First-principles data

Task: estimate the PET-OMat-S (machine-learned potential) result for In$_{4}$P$_{2}$BiSb (P3m1).
Answer: lowest optical phonon at the zone centre (negative if imaginary) 21.97 cm⁻¹

Q: What does vdW-DF-cx give for LaPbSbO6 (P312) (in the unit cell of LaSnSbO6)?
A: The calculated smallest direct gap is 2.285 eV.

Q: What does AK13 give for 3C-silicon carbide (F$\bar{4}$3m) ((110) biaxial strain, ε = +1.5%)?
A: The calculated smallest direct gap is 5.017 eV.
Experimentally, unstrained SiC (cubic, F-43m) has a smallest direct gap of 6.0 eV (300 K).

Task: estimate the PET-OMat-S (machine-learned potential) result for GaNi$_{3}$CuZr (R3m).
Answer: volume 13.3 Å³/atom

Task: estimate the PBEsol result for stannite-type HgCu$_{2}$SiTe$_{4}$ (uniaxial strain ε = +0.8% along [100]).
Answer: volume 27.4 Å³/atom

Q: What does MACE-MPA-0 (machine-learned potential) give for AlCoRuHf (F$\bar{4}$3m)?
A: The volume is 14.6 Å³/atom.

Task: estimate the PBEsol result for B$_{3}$Sb$_{2}$P (Cmc2$_{1}$).
Answer: highest zone-centre vibration of the computed cell 745.7 cm⁻¹ and energy of mixing from BP and BSb in the P63mc structure 35.37 meV/atom

Task: estimate the PBEsol result for ZnCaSi$_{2}$N$_{4}$ (I$\bar{4}$).
Answer: shear modulus (Hill average) 74.71 GPa, Young's modulus (Hill average) 194.2 GPa, elastic constant C11 314.2 GPa, elastic constant C12 99.73 GPa and elastic constant C13 143.0 GPa

Task: estimate the PBEsol result for ilmenite-type zinc metasilicate.
Answer: energy of formation -2.25 eV/atom
In experiments on ZnSiO3 (phase not stated), the formation enthalpy is -294.6 kcal/mol (298 K).

Task: estimate the PBEsol result for Zn$_{2}$AgMg (I4/mmm).
Answer: volume 15.7 Å³/atom

Task: estimate the PBEsol result for GeSiS2Se2 (C2).
Answer: static permittivity 9.5

Task: estimate the HSE06 result for Pd$_{5}$Co (P$\bar{6}$2m).
Answer: energy of formation -0.14 eV/atom